Computed values

crystal, space group, case, theory, remark, ²⁹Si isotropic hf coupling (Axx + Ayy + Azz)/3 [MHz], b(²⁹Si) (A∥ = a + 2b) [MHz]
4H-SiC, P63mc, "P on C's site next to Ti on Si's site, 4H polytype, charge 0, spin 1/2, on the quasi-cubic site of C and the quasi-cubic site of Si, about Cs symmetry, nucleus: Si with 3 C at 1.86 to 1.87 Å and 1 P at 2.15 Å, 3.76 Å from the atom with the most spin, mean of 2 alike", r2SCAN on HSE06 geometries, not fully relaxed; the isotropic part lacks core polarization, -25.1, -1.62